Computed values

Task: estimate the DFT (r2SCAN) result for GaNd₃NiSe₇ in P6₃, No. 173.
Answer: electron density of states mass 4.6 m_e, effective density of conduction states at 300 K 2.5e+20 per cm³, distance to the next conduction band of its spin 0.00 eV, hole mass 3.1 m_e, hole density of states mass 3.8 m_e and effective density of valence states at 300 K 1.9e+20 per cm³

Task: estimate the r2SCAN+rVV10 result for Cs₂PaSe₆Y₂ in C2/m, No. 12.
Answer: electron density of states mass 1.9 m_e, effective density of conduction states at 300 K 6.8e+19 per cm³, distance to the next conduction band of its spin 0.00 eV, distance to the conduction bottom of the other spin 0.10 eV, hole density of states mass 14 m_e and effective density of valence states at 300 K 1.3e+21 per cm³

Q: What does r2SCAN+rVV10 give for InAlTe3 in Cc?
A: The electron density of states mass is 0.47 m_e, the effective density of conduction states at 300 K is 8e+18 per cm³, the distance to the next conduction band is 0.26 eV, the hole mass is 0.92 m_e, the hole density of states mass is 3.8 m_e and the effective density of valence states at 300 K is 1.8e+20 per cm³.

Task: estimate the r2SCAN+rVV10 result for RbS₂V in C2/c, No. 15.
Answer: electron density of states mass 7.1 m_e, effective density of conduction states at 300 K 4.7e+20 per cm³, distance to the next conduction band of its spin 0.00 eV, hole mass 3.4 m_e, hole density of states mass 6.4 m_e and effective density of valence states at 300 K 4.1e+20 per cm³

Q: What does DFT (r2SCAN) give for KBaIrH6 in F-43m?
A: The electron density of states mass is 1.6 m_e, the effective density of conduction states at 300 K is 5.3e+19 per cm³, the distance to the next conduction band is 1.78 eV, the hole mass is 18 m_e, the hole density of states mass is 26 m_e and the effective density of valence states at 300 K is 3.2e+21 per cm³.

Q: What does DFT (r2SCAN) give for FGaO₆P₂ in C2/c, No. 15?
A: The electron density of states mass is 0.59 m_e, the effective density of conduction states at 300 K is 1.1e+19 per cm³, the distance to the next conduction band is 1.11 eV, the hole mass is 3.4 m_e, the hole density of states mass is 5.7 m_e and the effective density of valence states at 300 K is 3.4e+20 per cm³.

Task: estimate the DFT (r2SCAN) result for N₂NbOY in Pmc2₁, No. 26.
Answer: electron density of states mass 0.93 m_e, effective density of conduction states at 300 K 2.2e+19 per cm³, distance to the next conduction band 0.35 eV, hole mass 2.4 m_e, hole density of states mass 4.4 m_e and effective density of valence states at 300 K 2.3e+20 per cm³

Task: estimate the r2SCAN+U result for SrSnVF6 in P-31c.
Answer: electron density of states mass 0.80 m_e, effective density of conduction states at 300 K 1.8e+19 per cm³, distance to the next conduction band of its spin 1.31 eV, distance to the conduction bottom of the other spin 0.03 eV, hole density of states mass 25 m_e and effective density of valence states at 300 K 3.2e+21 per cm³

Q: What does r2SCAN+rVV10 give for AuCsMgS₂ in Cmme, No. 67?
A: The electron density of states mass is 0.43 m_e, the effective density of conduction states at 300 K is 7.1e+18 per cm³, the distance to the next conduction band is 0.52 eV, the hole mass is 0.57 m_e, the hole density of states mass is 1.6 m_e and the effective density of valence states at 300 K is 5.2e+19 per cm³.

Q: What does r2SCAN+rVV10 give for C₁₆H₃₀N₂O₄ in C2, No. 5?
A: The electron density of states mass is 1.7 m_e, the effective density of conduction states at 300 K is 5.5e+19 per cm³, the distance to the next conduction band is 0.34 eV, the hole mass is 21 m_e, the hole density of states mass is 12 m_e and the effective density of valence states at 300 K is 1e+21 per cm³.

Q: What does DFT (r2SCAN) give for KVO2(HPO4) in Pbca?
A: The electron density of states mass is 14 m_e, the effective density of conduction states at 300 K is 1.4e+21 per cm³, the distance to the next conduction band is 0.00 eV, the hole mass is 9.6 m_e, the hole density of states mass is 9.8 m_e and the effective density of valence states at 300 K is 7.7e+20 per cm³.

Task: estimate the r2SCAN+rVV10 result for Dy₄N₂Te₃ in P2₁/c, No. 14.
Answer: electron density of states mass 2.3 m_e, effective density of conduction states at 300 K 8.9e+19 per cm³, distance to the next conduction band 0.00 eV, hole mass 0.48 m_e, hole density of states mass 0.90 m_e and effective density of valence states at 300 K 2.2e+19 per cm³

Q: What does DFT (r2SCAN) give for CaO₂ in Cmcm, No. 63?
A: The electron density of states mass is 1.8 m_e, the effective density of conduction states at 300 K is 6.1e+19 per cm³, the distance to the next conduction band is 0.82 eV, the hole mass is 1.6 m_e, the hole density of states mass is 3.1 m_e and the effective density of valence states at 300 K is 1.4e+20 per cm³.

Q: What does r2SCAN+rVV10 give for C₁₉H₁₄FN₃O₃ in P1̄, No. 2?
A: The electron density of states mass is 6.9 m_e, the effective density of conduction states at 300 K is 4.6e+20 per cm³, the distance to the next conduction band is 0.01 eV, the hole mass is 18 m_e, the hole density of states mass is 8.6 m_e and the effective density of valence states at 300 K is 6.4e+20 per cm³.

Q: What does DFT (r2SCAN) give for Y(ClO4)3 in P63/m?
A: The electron density of states mass is 3.8 m_e, the effective density of conduction states at 300 K is 1.9e+20 per cm³, the distance to the next conduction band is 0.02 eV, the hole mass is 27 m_e, the hole density of states mass is 32 m_e and the effective density of valence states at 300 K is 4.5e+21 per cm³.

Q: What does r2SCAN+rVV10 give for GaInTe₃ in P2₁/c, No. 14?
A: The electron density of states mass is 0.76 m_e, the effective density of conduction states at 300 K is 1.7e+19 per cm³, the distance to the next conduction band is 0.48 eV, the hole mass is 0.72 m_e, the hole density of states mass is 1.5 m_e and the effective density of valence states at 300 K is 4.8e+19 per cm³.